Crystal  Space group  Case  Functional  Orientation-averaged phonon thermal conductivity at room temperature from the Boltzmann transport equation using r²SCAN and a modified mass for one element [W m⁻¹ K⁻¹]  Maximum directional κ_L at room temperature from the r2SCAN phonon Boltzmann transport equation with one element's mass modified [W m⁻¹ K⁻¹]  Minimum over directions of the lattice thermal conductivity κ_l at room temperature from r2SCAN Boltzmann transport with mass substitution on one element [W m⁻¹ K⁻¹]  Lattice thermal conductivity anisotropy κ_max/κ_min at room temperature with one element's mass changed (BTE, r2SCAN)  Isotopically pure average lattice thermal conductivity at room temperature (r2SCAN, BTE, one element's mass changed) [W m⁻¹ K⁻¹]  r²SCAN BTE mode-averaged phonon linewidth normalized by frequency at room temperature with mass substitution on one element [%]
PtSiS  P213  temperature: 300, mass of: Pt, mass: 58.7  Boltzmann equation in r2SCAN+rVV10, with Pt's mass set to 58.7  42.18  42.18  42.18  1.00  43.43  0.20
ZnSi₅As₂  P4̄m2  temperature: 300, mass of: Si, mass: 72.6  Boltzmann equation in r2SCAN, with Si's mass set to 72.6  30.87  35.02  22.59  1.55  32.09  0.45